Calculated properties

crystal & space group & method & remark & ΔE$_{mix}$ vs. C2/m Sc$_{5}$SiSe$_{5}$ and C2/m Sc$_{5}$SiS$_{5}$ [meV/atom] \\
\hline
Sc$_{5}$SiSeS$_{4}$ & C2/m & OFR2 & doubtful: it includes the strain energy of another functional's geometry & 0.173 \\